Simulation summary

Compound & Case & Method & Remark & Distance between the attacked Ge and the leaving O [Å] & Internuclear distance r between the attacked germanium and the bromine of the attacking molecule [Å] & Br(molecule)–H(transferred) distance [Å] & Interatomic distance between the departing O and the migrating H [Å] \\
\hline
amorphous-phase GeO2 & reaction Ge-O + HBr → Ge-Br + H-O of one molecule with one Ge-O bond, product structure from scission of a representative 1.74 Å bond in a 127° Ge–O–Ge bridge, target Ge originally bound to 4 O, departing O to 2 Ge & r2SCAN+rVV10 & a learned potential made the glass; the attacked bond doesn't fully break & 2.00 & 2.44 & 3.76 & 0.98 \\